{"formula": "Cu2SnTeSe2", "sg": "No. 44", "case": "(101) surface plane", "xc": "RPBE", "DFT-RPBE adsorption energy E_ads of O [eV]": 1.60, "RPBE-calculated adsorption energy E_ads for CO [eV]": -0.50, "difference in adsorption energy (O minus CO) calculated with the RPBE functional [eV]": 2.09}
{"formula": "Pt2InTe3", "sg": "No. 164", "case": "(0001) surface plane", "xc": "RPBE", "remark": "relaxed again to a c axis 11% longer than its try's", "DFT-RPBE adsorption energy E_ads of O [eV]": 2.39, "RPBE-calculated adsorption energy E_ads for CO [eV]": -0.01, "difference in adsorption energy (O minus CO) calculated with the RPBE functional [eV]": 2.406}
{"formula": "Zr2AlSi2", "sg": "No. 71", "xc": "RPBE", "DFT-RPBE adsorption energy E_ads of O [eV]": -1.189}
{"formula": "CeMg2Ni9", "sg": "No. 166", "case": "(10-11) surface plane", "xc": "RPBE", "DFT-RPBE adsorption energy E_ads of O [eV]": -1.55, "RPBE-calculated adsorption energy E_ads for OH [eV]": -1.32, "difference in adsorption energy (O minus OH) calculated with the RPBE functional [eV]": -0.23}
{"formula": "Heusler Co2TiAl", "sg": "Fm-3m", "case": "(110) surface", "xc": "RPBE", "DFT-RPBE adsorption energy E_ads of O [eV]": -1.24, "DFT-RPBE adsorption energy E_ads of C [eV]": 1.23, "RPBE adsorption energy difference E_ads(C) − E_ads(O) [eV]": 2.465}
{"formula": "Mn3Cu3Ga2", "sg": "R3m", "case": "(11-20) surface, slab: large", "xc": "RPBE", "DFT-RPBE adsorption energy E_ads of O [eV]": -0.74}
{"formula": "MnCoP2", "sg": "No. 26", "case": "(102) surface plane, slab: large", "xc": "RPBE", "DFT-RPBE adsorption energy E_ads of O [eV]": 0.02}
{"formula": "PdAsS", "sg": "No. 198", "case": "(100) surface plane", "xc": "RPBE", "DFT-RPBE adsorption energy E_ads of O [eV]": 1.449, "RPBE-calculated adsorption energy E_ads for OOH [eV]": 3.75, "difference in adsorption energy (O minus OOH) calculated with the RPBE functional [eV]": -2.30}
{"formula": "TiW3", "sg": "Immm", "xc": "RPBE", "remark": "−2.48 eV on another face", "DFT-RPBE adsorption energy E_ads of O [eV]": -1.854}
{"formula": "IrCuAl2", "sg": "Cmme", "case": "(110) surface", "xc": "RPBE", "DFT-RPBE adsorption energy E_ads of O [eV]": -0.76, "RPBE-calculated adsorption energy E_ads for OH [eV]": -0.75, "difference in adsorption energy (O minus OH) calculated with the RPBE functional [eV]": -0.01}
{"formula": "VFe", "sg": "Pm-3m", "case": "(110) surface", "xc": "RPBE", "DFT-RPBE adsorption energy E_ads of O [eV]": -2.035}
{"formula": "Co9Ge4B2", "sg": "No. 121", "case": "(110) surface plane, slab: large", "xc": "RPBE", "DFT-RPBE adsorption energy E_ads of O [eV]": 0.058}
{"formula": "Ca2RhIrO6", "sg": "No. 14", "case": "(001) surface plane", "xc": "RPBE", "DFT-RPBE adsorption energy E_ads of O [eV]": 1.884, "RPBE-calculated adsorption energy E_ads for OOH [eV]": 3.37, "difference in adsorption energy (O minus OOH) calculated with the RPBE functional [eV]": -1.48}
{"formula": "PrCo4B", "sg": "No. 191", "case": "(11-22) surface plane", "xc": "RPBE", "DFT-RPBE adsorption energy E_ads of O [eV]": -1.36}
{"formula": "Fe4AlSi3", "sg": "No. 123", "xc": "RPBE", "DFT-RPBE adsorption energy E_ads of O [eV]": -0.54}
{"formula": "hexagonal tungsten monocarbide", "sg": "No. 187", "case": "(10-10) surface plane", "xc": "RPBE", "DFT-RPBE adsorption energy E_ads of O [eV]": -1.35, "DFT-RPBE adsorption energy E_ads of C [eV]": 0.27, "RPBE adsorption energy difference E_ads(C) − E_ads(O) [eV]": 1.619}